Simulation summary

Calculations on hexagonal Ca1 Mn1 Pb1 in P-62m, #189 with r2SCAN yield a total magnetic moment per atom of 0.00 μB/atom.
Calculations on MoO2Cl2 in Fmm2 with r2SCAN+rVV10 yield a crystallographic density Dx of 3.17 g/cc, a ΔE vs. competing phases of -36 meV atom⁻¹ and a cohesive energy of the solid of 4.52 eV per atom. As measured, MoO2Cl2 (phase not stated) has a density of 3.31 g/cm³ (290 K).